We ran DFT-PBEsol on Co₈Sn (I4/mmm) and found that its bulk modulus B is 207 GPa.
When AuBiTe₂ (R3̄m) is calculated with RPA@r2SCAN, the formation energy per atom is -0.05 eV per atom.
We ran DFT-r2SCAN on NaGaVO₄ (I4̄) and found that its net magnetic moment μ is 0.14 μB per atom.
We ran SevenNet-0 (machine-learned potential) on Zr2PtH2 (I4/mmm) and found that its softest optical mode frequency at q = 0 (negative if unstable) is 39.87 cm⁻¹.
We ran PET-OMat-S (machine-learned potential) on YSc₃GaN₅ (R3m) and found that its Voigt–Reuss–Hill shear modulus is 88.84 GPa, its Young's modulus E in the Hill approximation is 229.1 GPa, its elastic stiffness constant C11 is 344.7 GPa, its elastic stiffness constant C12 is 118.2 GPa, its elastic stiffness constant C13 is 83.34 GPa and its elastic stiffness constant C33 is 372.6 GPa.
When CdSiF₆ (R3̄) is calculated with DFT-r2SCAN (remark: doubtful), the hole effective mass (harmonic mean over directions) is 2.662 m₀.
We ran LAK on Fe₂SnSi₃ (I4mm) and found that its calculated bandgap is 0.00 eV.
When Ni₃InSi₂ (P6/mmm) is calculated with DFT-PBEsol, the formation energy per atom is -0.45 eV per atom.
When Li₂Ba₂ZrS₅ (C2/m) ((001) biaxial strain, ε = +0.5%) is calculated with DFT (LDA), the calculated lowest direct bandgap is 1.181 eV.
When trigonal selenium (P3₁21) is calculated with r2SCAN+D3(BJ), the softest optical mode frequency at q = 0 (negative if unstable) is 107.1 cm⁻¹, the average lattice thermal conductivity at room temperature is 2.042 W/(m K), the lattice thermal conductivity parallel to c (300 K) is 4.514 W/(m K) and the direction-averaged lattice contribution to the thermal conductivity at room temperature with every element isotopically pure is 2.079 W/(m K). As measured, Se (P3121) has a thermal conductivity of 2 W/(m K) (298 K) and a thermal conductivity of 4.52 W/(m K) (gray, along c, 300 K).
When MgCdZnO₃ (P3m1) (uniaxial [11̄00] strain of -0.75%) is calculated with DFT-PBEsol, the V/N is 13.2 Å³/atom.
We ran DFT-r2SCAN on Mg2Zn3S2Te3 (Imm2) and found that its V/N is 26.3 Å³/atom.
When CuAgIn₂Se₂Te₂ (P1) (under +0.75% shear between [010] and [100]) is calculated with DFT-HSE06, the calculated bandgap is 0.89 eV.
We ran DFT-r2SCAN on CaY2Pt3 (P4/mmm) and found that its ρ0λ along c is 11.55 10⁻¹⁶ Ω m².
When Al₅P₄Sb (Cm) (lattice parameters set to Ga₅P₄Sb values) is calculated with DFT-r2SCAN (remark: without LO-TO splitting), the maximum zone-center phonon frequency (no LO-TO splitting) is 444 cm⁻¹.
When Cs2YbCl4 (I4/mmm) (at 4.5 GPa) is calculated with M06-HF (remark: 4f levels left out), the calculated lowest direct bandgap is 11.27 eV.
When Ni₆SiGa (P4/mmm) is calculated with TM, the net magnetic moment μ is 0.14 μB per atom.
We ran DFT-r2SCAN on Mg₃Zn₂Te₅ (I4̄m2) and found that its V/N is 31.7 Å³/atom.
When NaAuS2 (P4/mbm) is calculated with PET-MAD-S 1.6+D3(BJ) (machine-learned potential), the softest optical mode frequency at q = 0 (negative if unstable) is -25.46 cm⁻¹.
When Sn₃GeO₄ (I4mm) is calculated with DFT-HSE06 (remark: doubtful: it includes the strain energy of another functional's geometry), the energy relative to the composition-weighted average of SnO and GeO in their P4/nmm forms is 6.732 meV atom⁻¹.
We ran DFT-r2SCAN on Mo₂RhNi (P4/mmm) and found that its V/N is 13.7 Å³/atom.
When Fr3CsBr4F4 (Amm2) is calculated with DFT-r2SCAN, the V/N is 32.3 Å³/atom.
When ZrAgAu₄ (F4̄3m) (lattice parameters set to ZrAgCu₄ values) is calculated with MACE-MPA-0 (machine-learned potential) (remark: without LO-TO splitting), the maximum zone-center phonon frequency (no LO-TO splitting) is 441 cm⁻¹.
We ran DFT-PBEsol on Mg₂In₂O₅ (R3m) and found that its V/N is 13.0 Å³/atom.